First-principles data

HISS gives a regular In atom (as a self-trapping site) near the interface of amorphous HfO2 on amorphous In3GaZn2O8 (site in the amorphous In3GaZn2O8 film, 6.2 Å off interface 2, CN = 4 (O)) (remark: one site in one model; shallow levels aren't counted) a stable charge across the gap of amorphous In3GaZn2O8 of 0.00 e.

HISS gives Al_In point defect close to the interface of amorphous Al2O3 on amorphous In3GaZn2O8 (site in the amorphous In3GaZn2O8 film, 3.1 Å off interface 1, CN = 4 (O)) (remark: one site in one model; shallow levels aren't counted; includes a wider rearrangement of the stack) a stable charge across the gap of amorphous In3GaZn2O8 of 0.00 e.